Task: estimate the r2SCAN result for B6Si(0001) (space group R-3m, No. 166) (Si termination above 3 B).
Answer: work function Φ 4.65 eV